Simulation summary

Si4Sn3Ge [No. 215], Sn_i^0, 32-atom host supercell / DFT-LDA / near-Fermi-level density of states (DOS, window half-width ≈ 0.4 eV) 0.279 states/eV per atom